Simulation summary

crystal & system & method & remark & isotropic ²⁹Si hyperfine coupling a [MHz] & axial ²⁹Si hyperfine coupling b (A∥ = a + 2b) [MHz] \\
\hline
Si-I & boron-sulfur pair (BSi–SSi), charge 0, spin 1/2, about C3v symmetry, nucleus: Si with 1 S at 2.33 Å and 3 Si at 2.34 to 2.37 Å, 4.37 Å from the atom with the most spin, mean of 3 alike & hybrid DFT (HSE06) & probably depends on the cell's size; the isotropic part lacks core polarization & -3.77 & -3.97 \\